{"formula": "Cd1 O9 Sr3 Zn5", "sg": "Cc, monoclinic", "xc": "r2SCAN meta-GGA", "static relative permittivity": 9.8}